Computed values

- ReSeTe (space group F4̄3m): PBEsol formation enthalpy -0.28 eV/atom
- Ta2O5 (space group Cmmm), C substituting for O (site 1 of 3), 1 in 20: HISS computed largest energy gap near the Fermi level 2.866 eV, computed energy of the lowest unoccupied state relative to the highest occupied state 2.866 eV, total magnetization of the cell 2 μ_B, highest spin moment of any atom 1.129 μ_B [observed: undoped Ta2O5 (phase not stated): band gap 4.2 eV (300 K)]
- BaSrAu4 (space group P6/mmm): PBEsol formation enthalpy -0.68 eV/atom
- BaPtZn₃ (space group Cmc2₁), (110) surface plane, film thickness 8.1 Å: MS-PBEl E_vac − E_F 2.27 eV
- Sn₄Sb₃Te (space group Cmmm), iodine on the tellurium site (I_Te), 1-in-4 replacement: r2SCAN+SOC D(E) averaged from about 0.4 eV below to about 0.4 eV above E_F 0.454 states/eV per atom
- Te₂As₂S (space group C2/m): rVV10 lattice parameter along the a axis 6.918 angstrom, b 3.988 angstrom, lattice constant c 9.992 angstrom, D_calc 5.412 g/cc, mean nearest-neighbor separation 2.816 angstrom, average distance from As to its 6 nearest neighbors 2.822 angstrom
- Y₄Al₄O₁₁ (space group Pm), zirconium on the yttrium site (Zr_Y) (site 1 of 4), 1-in-8 replacement: r2SCAN+D3(BJ) computed largest energy gap near the Fermi level 2.509 eV, computed energy of the lowest unoccupied state relative to the highest occupied state 0.982 eV
- aluminum (space group I4/mmm), (110) surface plane, film thickness 16.0 Å: PBEsol surface energy 1.09 J m-2 [observed: Al (Fm-3m): mean surface energy 0.98 J/m²]
- La₂Ni₃Ge (space group P6̄m2): PBEsol lowest zone-center optical phonon frequency (negative if imaginary) 76.49 1/cm
- Ta₃WMn₂, (101)-cut slab, ~12 Å slab cut parallel to {310} of the cubic parent structure, with Cr occupying the outermost Mn sites: HISS D(E) averaged from about 0.2 eV below to about 0.2 eV above E_F 0.349 states/eV per atom, spin polarization around the Fermi energy 26.32 %, highest spin moment of any atom 3.589 μ_B
- vanadium(III) fluoride (space group Pm3̄m), neutral interstitial copper atom (Cuᵢ), 32-atom supercell, F-rich conditions: r2SCAN+D3(BJ) ΔE_f 2.18 eV
- Sc₂Au₂Zn₃, (100)-cut slab, thickness t ≈ 9 Å (ordered-cell indices), Cu substitution at the outermost Au sites: r2SCAN D(E) averaged from about 0.2 eV below to about 0.2 eV above E_F 0.664 states/eV per atom
- MgCd₃Zn₂S₆, (101̄0)-cut slab, thickness ≈ 12 Å, indexed as {11-20} in the underlying hexagonal cell, Se substituted for the outermost S: PBEsol mean nearest-neighbor separation 2.371 angstrom, out-of-plane distance between the outermost atoms 10.87 angstrom, substituent–host nearest-neighbor distance in the film 2.366 angstrom
- HfZr₃NbS₁₀ (space group P3m1): LDA D(E) averaged from about 0.4 eV below to about 0.4 eV above E_F 0.227 states/eV per atom
- Hg₅ZnTe₆ (space group P3m1), silver on the mercury site (Ag_Hg) (site 3 of 5), 1-in-15 replacement: PBEsol energy of substitution 0.43 eV
- O₂I (space group P2₁/c), neutral oxygen-site vacancy (V_O) (site 1 of 4), 24-atom supercell, O-rich conditions: LDA (remark: doubtful: it includes the strain energy of another functional's geometry) ΔE_f 0.88 eV